Computed values

Ti$_3$Pt$_4$Sb$_4$ (space group I$\bar{4}$2m); HSE06+SOC; intrinsic carrier concentration n$_i$ at T = 600 K 4.8e+14 cm^-3